cubic Al2Sc6CN in Fm-3m, cubic, ε_[111] = -1.2%, uniaxial / DFT (r2SCAN) / density of states within about 0.2 eV of the Fermi level: 0.314 states/eV per atom / energy relative to the unstrained cell: 1.721 meV/atom / uniaxial stress, positive in tension: -2.628 GPa
orthorhombic PtCuPd4Fe2 in Cmmm, orthorhombic / v2-sregTM / density of states within about 0.2 eV of the Fermi level: 0.604 states/eV per atom / spin polarisation near the Fermi level: -40.52 % / largest spin moment on one atom: 3.291 μB
MoCoSi in P-62m, on the lattice of TiCoSi / AM05 (remark: doubtful: the average over energy may be far from the value at the Fermi level itself, and can even change the other way) / density of states within about 0.2 eV of the Fermi level: 1.221 states/eV per atom
tetragonal Ag3LiY2Ba2 in I4mm, tetragonal, -1.5% [001] uniaxial strain, lateral dimensions fixed / WC+SOC / density of states within about 0.2 eV of the Fermi level: 0.908 states/eV per atom
L12 Ni3Cr in Pm-3m, cubic, ε_[001] = +2%, uniaxial / AM05+SOC / density of states within about 0.2 eV of the Fermi level: 1.212 states/eV per atom / largest spin moment on one atom: 2.145 μB / largest orbital moment on one atom, in size: 0.015 μB
hexagonal MoZr2B6 in P6/mmm, hexagonal / DFT-PBEsol / density of states within about 0.2 eV of the Fermi level: 0.434 states/eV per atom / shear modulus (Hill average): 197.6 GPa / Young's modulus (Hill average): 475.9 GPa / elastic constant C11: 574.1 GPa / elastic constant C12: 70.77 GPa / elastic constant C13: 195.1 GPa
rhombohedral ZnGeAs2 in R3m, rhombohedral / MS-PBEl / density of states within about 0.2 eV of the Fermi level: 0.149 states/eV per atom
tetragonal AuCuSc2C in P4/mmm, tetragonal, pressure: 4 GPa / DFT-PBEsol / density of states within about 0.2 eV of the Fermi level: 0.535 states/eV per atom
Ca3CoC4 in C2/m / vdW-DF-cx / density of states within about 0.2 eV of the Fermi level: 0.310 states/eV per atom
orthorhombic PtV5 in Cmmm, orthorhombic, lattice fixed to that of V5Ni / DFT (LDA) / density of states within about 0.2 eV of the Fermi level: 0.821 states/eV per atom
ZnPt2In in Pmm2, +0.5% biaxial strain in the (010) plane / DFT-PBEsol / density of states within about 0.2 eV of the Fermi level: 0.271 states/eV per atom / mean Fermi velocity: 10.40 10⁵ m/s / energy relative to the unstrained cell: 0.648 meV/atom / mean in-plane stress, positive in tension: 1.190 GPa
cubic In2Ni in Fm-3m, cubic / DFT-PBEsol / density of states within about 0.2 eV of the Fermi level: 0.446 states/eV per atom / mean Fermi velocity: 9.667 10⁵ m/s / shear modulus (Hill average): 39.42 GPa / Young's modulus (Hill average): 103.7 GPa / elastic constant C11: 153.0 GPa / elastic constant C12: 63.44 GPa